DFT results

[r2SCAN shifted to the HSE06 gap] ThKF5 (C2/c): n∞ = 1.48, high-frequency dielectric constant = 2.20, RI at 589 nm = 1.49, static electronic birefringence = 0.024, Δn(589 nm) = 0.024, Abbe number (νd) = 98 [experiment: ThKF5 (phase not stated): refractive index 1.47 (at 589 nm, least principal value)]